Computed values

formula; symmetry; case; functional; remark; volume [Å³ per atom]
P0.25Cu1.75O; Pn-3m; configurationally random alloy; r²SCAN; The cell didn't keep the structure that is given, since its atoms moved up to 1.4 Å from their sites, so its values are those of a distorted form; 12.7
monoclinic Nb9WO25; C2; -; r2SCAN+U; -; 13.8
monoclinic ordered SnI0.5Br1.5; C2/m; -; r2SCAN+rVV10; -; 34.8
MgSi0.25Ge0.75N2; Pna21; random alloy; r²SCAN; -; 11.4